DFT-LDA run on Ag1 Ga1 P2 S6 [C2, no. 5] finished: direction-averaged hole mass m_h (harmonic mean) = 0.832 m₀
HSE06 hybrid DFT run on Al1 As1 Hf2 Ni2 [I-42d, no. 122] finished: theoretical band gap = 0.7 eV
r2SCAN meta-GGA run on Nb1 W3 [Fm-3m, no. 225], (110) face, 9.0 Å slab finished: WF = 4.7 eV
r2SCAN meta-GGA run on Cu3AgZn2Si2Te8 [C2] (remark: doubtful: it includes the strain energy of another functional's geometry) finished: E_mix (ref. Cu2ZnSiTe4 and Ag2ZnSiTe4, both I-42m) = 5.160 meV/atom
PET-OMat-S (machine-learned potential) run on Ag5 Al4 [I4/mmm, no. 139] finished: formation energy = 0.0 eV per atom
r2SCAN meta-GGA run on C5 Ta2 W1 Zr2 [Cm, no. 8] finished: average DOS within approximately ±0.4 eV of the Fermi level = 0.283 states/eV per atom
rev-vdW-DF2 run on CdO [I4/mcm] finished: theoretical band gap = 0.0 eV; vs experimental value: CdO (Fm-3m): optical gap = 2.5 eV (direct)
DFT (PBEsol) run on Ba2 Ga1 Sn6 [Fm-3m, no. 225], (110) face, 10.8 Å slab (remark: doubtful: the cell's symmetry or starting geometry may have kept it from a lower structure) finished: specific surface energy = 0.5 J/m^2